Simulation summary

| Formula | Space group | Functional | Remark | Alloy formation enthalpy from the R3m parent compounds GaAlSb2 and GaAlAs2 [meV per atom] |
|---|---|---|---|---|
| AlAsGaSb | R3m, No. 160 | PET-MAD-S 1.6 (machine-learned potential) | doubtful: the cell and its end members may not have kept one structure | 12.34 |